Calculated properties

a free-standing (110) film of 6 cation layers cut from tetragonal (P42/nmc) HfO2, indexed on a 3.6 × 3.6 × 5.2 Å cell, with 1 × (O replaced by NH) on each face per 26 Å² cell by r²SCAN+rVV10 (remark: not checked against measurements; the film left that phase as it relaxed, and what it became depends on the search; the bare film was held to its symmetry) → E_sub per O replaced by NH (referenced to the clean slab, NH3 consumed, H2O formed, negative if favored) 0.104 eV
unsupported 8-cation-layer (001) slab cleaved from ferroelectric o-ZrO2 (Pca21), c-axis polarization, per 27 Å² cell: 1 extra F⁻ on the positive side, 1 F in place of O on the negative side by HSE06 on r²SCAN+rVV10 geometries (remark: not checked against measurements; rough, as the bare film leaves this phase) → total-energy change from the pristine slab per charge pair introduced at the surfaces, with HF as reactant and H2O as product (negative = exothermic) -1.281 eV
free-standing Hf0.5Zr0.5O2 slab (parent phase: tetragonal P42/nmc, orientation: (100), cation layers: 8), Miller indices referred to a 3.6 × 3.6 × 5.2 Å cell, alternating Hf and Zr planes, 3 O replaced by NH per 37 Å² cell on each surface by HSE06 on r²SCAN+rVV10 geometries (remark: not checked against measurements; it may have no barrier to the lower form; rough, as the bare film leaves this phase; only metastable) → E_sub per O replaced by NH (referenced to the clean slab, NH3 consumed, H2O formed, negative if favored) 1.110 eV